Ti4VCrC4 [C2/m], -1.2% biaxial strain in the (001) plane
functional: DFT-LDA
distance from carbon to the furthest atom in its first coordination sphere: 2.059 Å
lattice strain Δd/d_0 of the (001) planes: 0.614 %

Fe2Pt3Ni3 [Cmmm], at 15 GPa
functional: DFT (PBE)
mean atomic volume: 12.4 Å³ per atom

YSc3Ga2N6 [Pmm2]
functional: DFT (PBE)
E_f: -1.15 eV per atom

ordered Ba0.5Sr0.5TiO3 [P4/mmm], +1.2% biaxial strain in the (110) plane
functional: rigid-ion Morse (force field)
mean atomic volume: 12.6 Å³ per atom

CuAu-ordered Ga0.5Al0.5As, -1.5% uniaxial strain along [100]
functional: HSE06@PBE
calculated lowest direct band-gap energy E_dir: 1.941 eV

TaCo2As [I41/amd]
functional: DFT (PBE)
E_f: -0.22 eV per atom

NiH [Fm-3m]
functional: AM05
mean atomic volume: 6.2 Å³ per atom

In5As3Sb2 [Imm2]
functional: SevenNet-0 (machine-learned potential)
remark: without LO-TO splitting
maximum zone-center phonon frequency (no LO-TO splitting): 193 cm⁻¹

HfSSe [P3m1]
functional: DFT-LDA
calculated lowest direct band-gap energy E_dir: 1.443 eV

ordered ZrS1.5Se0.5 [P3m1]
functional: PET-OMat-S+D3(BJ) (machine-learned potential)
mean atomic volume: 22.5 Å³ per atom

Sc4YN5 [I4/mmm], +1% uniaxial strain along [001]
functional: DFT-LDA
mean density of states in a window of roughly ±0.2 eV centred on E_F: 0.030 states/eV per atom

zinc blende gallium nitride, +1.5% uniaxial strain along [001]
functional: DFT (PBE)
CBM effective mass: 0.14 m0
observed: unstrained GaN (zincblende, F-43m): electron mass = 0.15 m_e (band edge)

MoSSe, 2D slab
functional: DFT (PBE)
remark: doubtful
ionization potential: 6.03 eV

Ca2TiSiO6 [P4/mmm], -0.75% uniaxial strain along [001]
functional: rigid-ion Morse (force field)
total energy per atom referenced to zero strain: 0.354 meV/atom
stress along the uniaxial loading direction (positive for tension): -1.452 GPa

PtO2, sheet
functional: DFT (PBE)
electron affinity (EA): 5.30 eV

α-PbF2 [Pnma]
functional: DFT (PBEsol)
static dielectric constant ε_0: 38.4
observed: PbF2 (cubic, Fm-3m): static permittivity = 29.3

MnZrO3 [R-3], +0.8% uniaxial strain along [1-100]
functional: DFT (PBEsol)
mean lateral strain ε_lat: -0.302 %

HfSi2C3 [P3m1]
functional: LAK
E_f: 0.16 eV per atom

CdMnTe2 [R3m]
functional: PET-OMat-S (machine-learned potential)
remark: not the ground state
E_f: -0.28 eV per atom

ordered Sn0.5Ge0.5O2, 2D slab
functional: DFT (PBE)
electron affinity (EA): 5.60 eV

MgZn4O5 [I-4m2]
functional: SevenNet-0 (machine-learned potential)
elastic stiffness coefficient c44: 64.16 GPa
Poisson's ratio from the Hill-averaged bulk and shear moduli: 0.361
speed of sound (longitudinal, polycrystalline): 6.015 km/s
transverse sound velocity v_t of the polycrystalline aggregate: 2.804 km/s
θ_D^el: 406.1 K

K2PtC2 [P-3m1], +1% uniaxial strain along [11-20]
functional: r2SCAN meta-GGA
remark: doubtful
hole conductivity effective mass (directional harmonic mean): 0.475 m0

BiAlO3 [R3m], on the lattice of BiFeO3
functional: DFT (PBE)
hole conductivity effective mass (directional harmonic mean): 1.417 m0

InAl2BAs4 [R3m]
functional: DFT-LDA
calculated E_g: 0.00 eV